Simulation summary

[r2SCAN+rVV10] RbC2N2I3 (Pmmn), substitutional Te on the I site (1-fold site), 1 in every 12 substituted: total spin magnetic moment of the cell = 1 μ_B, largest local magnetic moment (spin contribution) = 0.194 μ_B
[r2SCAN+D3(BJ)] half-Heusler PtTiGe (F-43m), substitutional Sc on the Ge site, 1 in every 8 substituted: total spin magnetic moment of the cell = 1 μ_B, largest local magnetic moment (spin contribution) = 0.425 μ_B
[DFT (LDA)] AlMgNO (Pca21), substitutional Cu on the Mg site, 1 in every 8 substituted: total spin magnetic moment of the cell = 1 μ_B, largest local magnetic moment (spin contribution) = 0.479 μ_B
[r2SCAN+rVV10] cesium manganese chloride (CsMnCl3) (Pm-3m), neutral O interstitial, periodic cell with 30 atoms: total spin magnetic moment of the cell = 0.000 μ_B, largest local magnetic moment (spin contribution) = 4.520 μ_B
[DFT-PBEsol] Cd2CaCs2O4 (C2/m), substitutional As on the O site (6-fold site), 1 in every 12 substituted: total spin magnetic moment of the cell = 1 μ_B, largest local magnetic moment (spin contribution) = 0.398 μ_B
[r2SCAN+D3(BJ)] CsClF2 (Pnnm), neutral Cl-site vacancy, periodic cell with 32 atoms: total spin magnetic moment of the cell = 1 μ_B, largest local magnetic moment (spin contribution) = 0.310 μ_B
[DFT-PBEsol] AgAlSiS4 (I-4), Zn substituting for Al, 1 in 5 (remark: doubtful): total spin magnetic moment of the cell = 0.217 μ_B, largest local magnetic moment (spin contribution) = 0.011 μ_B
[DFT-PBEsol] KPtO6I (P312), N substituting for O, 1 in 18: total spin magnetic moment of the cell = 1 μ_B, largest local magnetic moment (spin contribution) = 0.538 μ_B
[BEEF-vdW] ferroelectric LiTaO3 (R3c), Ga substituting for Ta, 25% Ga: total spin magnetic moment of the cell = 1.999 μ_B, largest local magnetic moment (spin contribution) = 0.521 μ_B
[r2SCAN+rVV10] CuCo7 (Fm-3m), neutral Co-site vacancy (next to 12 Co), periodic cell with 32 atoms (remark: doubtful): total spin magnetic moment of the cell = 50.59 μ_B
[optB88-vdW] TlMnSbI6 (P312), neutral I vacancy, 27-atom cell (remark: doubtful: the moment doesn't fit the electron count, so bands are partly filled on this k-mesh): total spin magnetic moment of the cell = 15 μ_B, largest local magnetic moment (spin contribution) = 4.570 μ_B
[TASK] calcium orthogermanate (Ca2GeO4) (Fddd), substitutional Al on the Ge site, 1 in every 6 substituted: total spin magnetic moment of the cell = 1 μ_B, largest local magnetic moment (spin contribution) = 0.189 μ_B
[BEEF-vdW] CoSc7Br12 (R-3), substitutional Se on the Br site (site 1 of 2), 4.17% Se substitution: total spin magnetic moment of the cell = 0.999 μ_B, largest local magnetic moment (spin contribution) = 0.127 μ_B
[AM05] scheelite-type zirconium silicate, substitutional Au on the Zr site, 12.5% Au substitution: total spin magnetic moment of the cell = 1 μ_B, largest local magnetic moment (spin contribution) = 0.372 μ_B
[DFT-PBEsol] Zn2MgSe3 (I-4m2), substitutional Cu on the Mg site, 20% Cu substitution (remark: doubtful: the moment doesn't fit the electron count, so bands are partly filled on this k-mesh): total spin magnetic moment of the cell = 0.785 μ_B, largest local magnetic moment (spin contribution) = 0.220 μ_B
[DFT (r2SCAN)] chalcopyrite cadmium silicon arsenide, substitutional Fe on the Si site, 10% Fe substitution: total spin magnetic moment of the cell = 4 μ_B, largest local magnetic moment (spin contribution) = 3.351 μ_B
[DFT-PBEsol] In3GaAl2P6 (Pm), neutral Al vacancy (site 2 of 2), 24-atom cell (remark: doubtful): total spin magnetic moment of the cell = 0.181 μ_B, largest local magnetic moment (spin contribution) = 0.025 μ_B
[OFR2] thortveitite-type In2Ge2O7 (C2/m), Cd substituting for Ge, 1 in 6: total spin magnetic moment of the cell = 2 μ_B, largest local magnetic moment (spin contribution) = 0.574 μ_B
[DFT-PBEsol] Ti3PbO7 (P21/m), substitutional Li on the Pb site, 1 in every 4 substituted (remark: doubtful): total spin magnetic moment of the cell = 0.334 μ_B, largest local magnetic moment (spin contribution) = 0.052 μ_B
[r2SCAN+rVV10] FeNbO4 (C2/m), F substituting for O (site 2 of 4), 1 in 24 (remark: not the ground state): total spin magnetic moment of the cell = 29 μ_B, largest local magnetic moment (spin contribution) = 4.006 μ_B
[B3PW91] ordered Sc0.5Al0.5N (P3m1), substitutional Sn on the Al site (site 1 of 2), 1 in every 8 substituted (remark: doubtful): total spin magnetic moment of the cell = 0.500 μ_B, largest local magnetic moment (spin contribution) = 0.080 μ_B
[mTASK] yttrium orthovanadate (YVO4) (I41/amd), substitutional Pb on the vanadium site, 1 in every 6 substituted (remark: doubtful): total spin magnetic moment of the cell = 1 μ_B, largest local magnetic moment (spin contribution) = 0.167 μ_B
[OFR2] Fe5B2Si (I4/mcm), substitutional Al on the B site, 1 in every 8 substituted (remark: doubtful): total spin magnetic moment of the cell = 39.53 μ_B
[DFT-PBEsol] CoBaKH6 (F-43m), neutral K-site vacancy, periodic cell with 36 atoms: total spin magnetic moment of the cell = 1 μ_B, largest local magnetic moment (spin contribution) = 0.234 μ_B